| compound | case | method | remark | ⁷¹Ga quadrupolar coupling constant C_Q [MHz] |
|---|---|---|---|---|
| a-InGaZnO4 model prepared by cooling at 270 K/ps | Ga atom (bonded to 4 O; 3.14 Å from the defect) at interstitial H (charge -1; as H on metal; nearest metals In at 1.8 Å, In at 2.8 Å, Zn at 3.1 Å, Ga at 3.1 Å and Zn at 3.3 Å) | LAK on r2SCAN geometries | such values missed their lab check; a learned potential made the glass; usually not the lowest form at this charge | -15.2 |